DFT results

DFT (r2SCAN) run on NbMoO4 (P21), (011) surface (remark: may be polar) finished: surface energy = 1.27 J/m^2
r2SCAN+rVV10 run on (0001)-oriented CsCaSiTe₃ surface (P3̄1m, no. 162) finished: semilocal ionisation potential IP = E_vac − EV = 2.51 eV, χ (semilocal DFT) = 0.31 eV
HSE06 with spin-orbit coupling run on Na₂LiSb (F4̄3m, no. 216) finished: ΔEg (smallest vertical gap minus band gap, HSE06 with SOC) = 0.42 eV, Eg(HSE06) − Eg(HSE06+SOC) = 0.21 eV
DFT (r2SCAN) run on Li2ZnSiC2 (I-42d) finished: donor level depth EC − ED (hydrogenic model) = 24.3 meV, effective donor Bohr radius aD = 21.1 Å, effective static dielectric constant seen by a point charge = 13.9
r2SCAN+rVV10 run on HgCd3O2F4 (Ibca) finished: D_calc = 7.11 g cm⁻³, energy relative to competing phases = 41 meV/atom, cohesion energy = 3.23 eV/atom
DFT (r2SCAN) run on Hf3TaRu4 (Im-3m), (321) surface finished: surface energy = 2.52 J/m^2
DD-r2SCANH with spin-orbit coupling run on Zn₅S₃F₄ (P2₁2₁2, no. 18) finished: energy by which the lowest direct gap exceeds the band gap with the DD-r2SCANH functional = 0.00 eV
DFT (r2SCAN) run on HfMnNi₄ (F4̄3m, no. 216) finished: mean atomic volume = 12.6 Å³ per atom